When the aluminum self-interstitial (Alᵢ) in Al₈Mo₃ (No. 12) (cell with β = 101°) is calculated with r2SCAN (remark: not checked against measurements), the migration volume for diffusion along [100] is 1.2 Å³, the harmonic transition state theory (hTST) attempt frequency for jumps along a is 3.2 THz and the imaginary mode frequency at the transition state (absolute value), hop along a is 3.5 THz.
We ran r2SCAN on the ruthenium self-interstitial (Ruᵢ) in Ru₂Si (No. 62) (remark: not checked against measurements; its lowest form is Ru on Si's site plus Si interstitial) and found that its migration volume along b is 2.0 Å³, its attempt frequency for hops along the b axis (Vineyard theory) is 4.6 THz and its absolute value of the imaginary vibrational frequency of the transition state for the hop along b is 1.4 THz.
When complex of one Rh atom on an Si site and one Si vacancy in Rh₂Si (No. 62) is calculated with r2SCAN (remark: not checked against measurements; a lower path may exist), the migration volume for diffusion along [100] is 7.4 Å³, the harmonic transition state theory (hTST) attempt frequency for jumps along a is 10 THz and the imaginary mode frequency at the transition state (absolute value), hop along a is 5.4 THz.
When the osmium self-interstitial (Osᵢ) in OsSi (osmium monosilicide) (No. 221) is calculated with r2SCAN (remark: not checked against measurements; a lower path may exist; uses lower magnetic states in which it wasn't relaxed), the migration volume ΔV_m is 1.3 Å³, the Vineyard attempt frequency is 2.2 THz and the magnitude of the imaginary frequency at the saddle point is 1.9 THz.
When the aluminum self-interstitial (Alᵢ) in Ru₂Al₃ (No. 139) is calculated with r2SCAN (remark: not checked against measurements; a lower path may exist; uses lower magnetic states in which it wasn't relaxed), the migration volume along c is 2.0 Å³, the Vineyard prefactor of the jump rate, c-axis hop is 2.4 THz and the unstable-mode frequency (magnitude) at the saddle point for diffusion along [001] is 3.5 THz.
When a scandium monovacancy (VSc) in Al₃Sc (scandium trialuminide) (No. 221) is calculated with r2SCAN (remark: not checked against measurements; a lower path may exist), the migration volume ΔV_m is 12.3 Å³, the Vineyard attempt frequency is 160 THz and the magnitude of the imaginary frequency at the saddle point is 2.8 THz.
When interstitial Pt in Pt2Si (I4/mmm) is calculated with r2SCAN (remark: not checked against measurements), the migration volume along c is 5.0 Å³, the Vineyard prefactor of the jump rate, c-axis hop is 3.5 THz and the unstable-mode frequency (magnitude) at the saddle point for diffusion along [001] is 0.9 THz.
We ran r2SCAN on the silicon self-interstitial (Siᵢ) in CaSi₂ (calcium disilicide) (No. 166) (remark: not checked against measurements) and found that its saddle-point volume minus initial-state volume for a basal-plane jump is -3.8 Å³, its ν* (Vineyard), ⊥ c is 4.0 THz and its magnitude of the imaginary frequency at the saddle point for basal-plane migration is 3.3 THz.
We ran r2SCAN on complex of one Si atom on an Zr site and one Zr vacancy in ZrSi (zirconium monosilicide) (No. 63) (remark: not checked against measurements; a lower path may exist) and found that its migration volume along c is 2.6 Å³, its Vineyard prefactor of the jump rate, c-axis hop is 18 THz and its unstable-mode frequency (magnitude) at the saddle point for diffusion along [001] is 3.2 THz.
When Si vacancy in NiSi (Pnma) is calculated with r2SCAN (remark: not checked against measurements), the migration volume along c is 4.8 Å³, the Vineyard prefactor of the jump rate, c-axis hop is 8.4 THz and the unstable-mode frequency (magnitude) at the saddle point for diffusion along [001] is 4.6 THz.
When Al vacancy in Al3Ni (Pnma) is calculated with r2SCAN (remark: not checked against measurements), the migration volume along b is 1.5 Å³, the attempt frequency for hops along the b axis (Vineyard theory) is 5.4 THz and the absolute value of the imaginary vibrational frequency of the transition state for the hop along b is 2.9 THz.
We ran r2SCAN on interstitial Cu in CuAl (C2/m) (cell with β = 125°) (remark: not checked against measurements; the path runs obliquely to this direction) and found that its migration volume for diffusion along [100] is 5.3 Å³, its harmonic transition state theory (hTST) attempt frequency for jumps along a is 4.4 THz and its imaginary mode frequency at the transition state (absolute value), hop along a is 2.3 THz.